Au3Cu5 (Cmmm), +2.4% biaxial strain in the (001) plane / DFT-PBEsol (remark: without LO-TO splitting) / highest phonon wavenumber at q = 0 (without LO–TO splitting): 211 cm^-1
ordered In₀.₈Ga₀.₂N (Imm2) / DFT-r2SCAN (remark: without LO-TO splitting) / highest phonon wavenumber at q = 0 (without LO–TO splitting): 633 cm^-1
NbTi₂InB (P4/mmm) / HISS (remark: without LO-TO splitting) / highest phonon wavenumber at q = 0 (without LO–TO splitting): 726 cm^-1
TaNi₆Cd (P4/mmm) / DFT-HSE06 (remark: without LO-TO splitting) / highest phonon wavenumber at q = 0 (without LO–TO splitting): 258 cm^-1
MoPt₂Ni (P4/mmm) / DFT-r2SCAN (remark: doubtful: differences from other cells or methods may come from unequal k-meshes, smearings or other settings; without LO-TO splitting) / highest phonon wavenumber at q = 0 (without LO–TO splitting): 245 cm^-1
Cs₂Sn₂Cl₅I (Amm2), -2% biaxial strain parallel to (001) / DFT-PBEsol (remark: without LO-TO splitting) / highest phonon wavenumber at q = 0 (without LO–TO splitting): 225 cm^-1
In₂Ga₄AlP₇ (Imm2), -1% uniaxial deformation along [100] / DFT-r2SCAN (remark: without LO-TO splitting) / highest phonon wavenumber at q = 0 (without LO–TO splitting): 456 cm^-1
MgY₃C (Pm3̄m), in the MgY₃O lattice / DFT-r2SCAN (remark: without LO-TO splitting) / highest phonon wavenumber at q = 0 (without LO–TO splitting): 264 cm^-1